## CO adsorbed on Pt(111), with a quarter layer of O in fcc hollows (2×2), coverage 0.94 per nm², reacted: CO2 (with O from the surface, unbound)
r2SCAN+rVV10 results
remark: not checked against measurements; other products may be lower
reactive adsorption energy from the gas (negative if exothermic): -2.23 eV

## Mg on Ga's site near the interface of amorphous Al2O3 on amorphous InGaZnO4, 0.2 Å into the amorphous InGaZnO4 from interface 2, at a site bonded to 5 O
hybrid DFT (HSE06) results
remark: one site in one model; the glass itself may hold the carrier; involves a charge at which the stack's own anions bond to each other; this method missed its lab check; includes rebonding
mass-weighted displacement ΔQ between the charge states (+1/-1): 11.0 amu^½ Å

## carbon (Fd-3m, No. 227), substitutional Sn on the C site at the Lomer dislocation core, Burgers vector 1/2⟨110⟩, line along ⟨110⟩, glide plane (001), core structure: 5/7 ring, one defect per 10.1 Å of line
DFT (r2SCAN) results
remark: this method missed its lab check in Si; the crystal between the cell's cores is strongly sheared
binding energy to the dislocation (positive if they attract, Fermi level 0.05 eV above the valence band): 8.83 eV
binding energy to the dislocation (positive if they attract, Fermi level 3.5 eV above the valence band): 8.83 eV

## one Pt atom on free-standing monolayer 1H-MoS2 with one S vacancy in the upper face, at 4% biaxial tension
RPBE on r2SCAN+rVV10 geometries results
remark: the same calculation in r2SCAN+rVV10 missed its lab check
binding energy (at its deepest site, against the free atom, positive if bound): 4.99 eV
energy relative to the free atom (at the transition state for passing through): -1.31 eV
energy relative to an adatom on the pristine sheet (at its deepest site): -2.57 eV
energy relative to an adatom on the pristine sheet (at the transition state for passing through): 1.12 eV

## BAs (F-43m) with a substitutional silicon concentration of 1.1×10²¹ cm⁻³ (3.12% of the boron sublattice), neutral dopants in a periodic supercell, undoped r2SCAN lattice parameters, without SOC
HSE06 on r2SCAN geometries results
remark: not checked against measurements
Fermi level above the conduction band edge: 0.298 eV

## carborundum (P63mc, No. 186), Al dopant on the Si sublattice at the C core of the 90° Shockley partial on the basal plane, 4H polytype, Burgers vector 1/3⟨1-100⟩, line along ⟨11-20⟩, glide plane (0001), core structure: glide set, with the single-period reconstruction, one defect per 12.3 Å of line
DFT (r2SCAN) results
remark: this method missed its lab check in Si
binding energy to the dislocation (positive if they attract, Fermi level 0.51 eV above the valence band): 0.48 eV
binding energy to the dislocation (positive if they attract, Fermi level 2.07 eV above the valence band): 0.48 eV

## Ca+Ge co-substituted rocksalt GaN (cation-site fractions: 4.17% Ca, 4.17% Ge), stress-free, Ga44Ca2Ge2N48 SQS supercell, one configuration
DFT-PBEsol results
remark: the same calculation in r2SCAN+rVV10 missed its lab check
energy relative to the wurtzite phase: 774.1 meV per formula unit

## N-covered Ir(100) at a coverage of 10.2 N atoms/nm², starting from the clean surface, reaction NH3(g) → N(surface) + 3/2 H2(g), cell area 1.18 nm²
rev-vdW-DF2//r2SCAN+rVV10 results
remark: r2SCAN+rVV10 missed its lab check; a rebuilt layer, which a real surface needn't reach
mean reaction energy (from zero up to this coverage): 0.96 eV

## monoclinic zirconium oxide (P21/c, No. 14), Zr-site As, total spin moment of 1 μB in the 0 charge state and 0 μB in the -1 charge state
DD-r2SCAN results
remark: one charge is never the lowest (negative U); such barriers missed their lab check, and real ones can be far lower
classical capture barrier from the configuration-coordinate curves (electron capture at charge 0): 1.01 eV
Marcus capture barrier (electron capture at charge 0): 1.38 eV

## aqueous cleavage of the Si-Ge bond of SiH-Ge at a corner of a ten-atom cage cut from silicon and capped with H, as on a (111) face, with Si elsewhere (a cluster model of SiGe) by HF2⁻, 1 M etchant, 3 more waters treated explicitly, associative channel
ωB97M-V/SMD//B3LYP-D4 results
remark: this method missed its lab check; no saddle was found, so a constrained structure stands in for it
electronic energy of the second transition state relative to the separated reactants (Si-Ge breaks): 32.7 kJ/mol

## adsorbate-free Al (111) facet, surface Al atom (bonded to 6 Al, and to 2 O of the adsorbate; 0.2 Å above the adsorbate-free surface's top heavy atom) beside reacted RuO4 (split into O3Ru (on Al) and O (on Al)), areal coverage of 0.91 per square nanometer
r2SCAN ΔSCF on r2SCAN+rVV10 geometries results
remark: its lab check passed, but had no case like this; other products may be lower
core-level Al 2p3/2 binding energy (from the Fermi level, calibrated to one measured line): 73.51 eV
core-level Al 2p3/2 binding-energy shift (relative to the substrate's own line): 0.86 eV
initial-state part of the Al 2p3/2 shift (relative to the substrate's own line): 0.46 eV
final-state (screening) part of the Al 2p3/2 shift (relative to the substrate's own line): 0.40 eV

## α-bismuth triselenide, Bi-site Nb
DD-RSH-CAM results
remark: this method missed its lab check on levels
zero phonon line (hole capture at charge +1): 0.52 eV
relaxation energy (hole capture at charge +1): 0.20 eV
mean phonon energy (hole capture at charge +1): 20 meV
lower bound on the Huang Rhys factor (hole capture at charge +1): 10.2
classical barrier to nonradiative capture (hole capture at charge +1): 0.12 eV
emission peak if radiative (hole capture at charge +1): 0.32 eV